{"compound": "Cu2Au6Zn", "space_group": "C2/m", "method": "DFT (r2SCAN)", "ε_1 at 633 nm": -12, "imaginary part of the relative permittivity at 633 nm": 5.4}
{"compound": "InTe2", "space_group": "C2/m", "method": "r2SCAN+rVV10", "ε_1 at 633 nm": 13, "imaginary part of the relative permittivity at 633 nm": 12}
{"compound": "ScMoCr4", "space_group": "F-43m", "method": "DFT (r2SCAN)", "ε_1 at 633 nm": -1.2, "imaginary part of the relative permittivity at 633 nm": 52}
{"compound": "VWMn2", "space_group": "P4/mmm", "method": "DFT (r2SCAN)", "ε_1 at 633 nm": 4.3, "imaginary part of the relative permittivity at 633 nm": 19}
{"compound": "NiRuGe", "space_group": "Cm", "method": "DFT (r2SCAN)", "ε_1 at 633 nm": -2.2, "imaginary part of the relative permittivity at 633 nm": 25}
{"compound": "Sr2Zn2Bi3", "space_group": "Cmcm", "method": "r2SCAN+rVV10", "ε_1 at 633 nm": 4.4, "imaginary part of the relative permittivity at 633 nm": 20}
{"compound": "Ti2MnIr2AgAl2", "space_group": "P-4m2", "method": "DFT (r2SCAN)", "ε_1 at 633 nm": 17, "imaginary part of the relative permittivity at 633 nm": 20}
{"compound": "Mg7In2Ga", "space_group": "P3m1", "method": "DFT (r2SCAN)", "ε_1 at 633 nm": 7.3, "imaginary part of the relative permittivity at 633 nm": 68}
{"compound": "Nb6CrRu", "space_group": "I4/mmm", "method": "DFT (r2SCAN)", "ε_1 at 633 nm": -5.5, "imaginary part of the relative permittivity at 633 nm": 30}
{"compound": "NbWRhIr", "space_group": "I-4m2", "method": "DFT (r2SCAN)", "ε_1 at 633 nm": 13, "imaginary part of the relative permittivity at 633 nm": 35}
{"compound": "Ca2Y4Sb3N2", "space_group": "I4/mmm", "method": "r2SCAN+rVV10", "ε_1 at 633 nm": 8.8, "imaginary part of the relative permittivity at 633 nm": 6.7}
{"compound": "Y2PtSn", "space_group": "P21/m", "method": "DFT (r2SCAN)", "ε_1 at 633 nm": -1.2, "imaginary part of the relative permittivity at 633 nm": 19}
{"compound": "Mg6In2Al", "space_group": "P-62m", "method": "DFT (r2SCAN)", "ε_1 at 633 nm": -34, "imaginary part of the relative permittivity at 633 nm": 32}
{"compound": "ZrAuAl", "space_group": "P63mc", "method": "DFT (r2SCAN)", "ε_1 at 633 nm": 8.9, "imaginary part of the relative permittivity at 633 nm": 24}
{"compound": "Ni3Cu", "space_group": "P-6m2", "method": "DFT (r2SCAN)", "ε_1 at 633 nm": -14, "imaginary part of the relative permittivity at 633 nm": 25}
{"compound": "ZrPtIn5", "space_group": "P4/mmm", "method": "DFT (r2SCAN)", "ε_1 at 633 nm": 0.72, "imaginary part of the relative permittivity at 633 nm": 21}